We ran DFT-r2SCAN on Y on Mg's site in MgZn7Se8 in F-43m (an ordered alloy) and found that its nearest-neighbor Y-Se distance (charge state +1) is 2.69 Å and its Y off-site displacement, q = +1 is 0.04 Å.